Cs2Zn3S4 (Ibam): theory against experiment

Density
- calculated, GGA-PBEsol: 4.4 g/cm³
- calculated, r2SCAN meta-GGA: 4.23 g/cm³
- calculated, GGA-PBE: 4.09 g/cm³
- calculated, HSE06 hybrid DFT: 4.15 g/cm³
- calculated, r²SCAN+rVV10: 4.34 g/cm³
- measured: 4.22 g/cm³ (Cs2Mn3S4 type, directly measured density)